Calculated properties

Sn5Ge3 [Cm]
functional: r2SCAN
electronic DOS in a window of about ±0.2 eV centered on the Fermi energy: 0.048 states/eV per atom

ScKBr4 [Cmmm, orthorhombic]
functional: LDA
volume: 32.2 A^3/atom